DFT results

Calculations on the reaction SiH4(g) → SiH3* + H* (dissociative adsorption; SiH3 goes to the N rest atom and H to the In adatom) at an adatom and the nearest rest atom (bare In and bare N) on clean InN(000-1)-(2×2) surface with In adatoms (1.30 nm² supercell) with r2SCAN+rVV10 yield a length of the new Si-N bond in the product of 1.73 Å and a length of the new H-In bond in the product of 1.71 Å.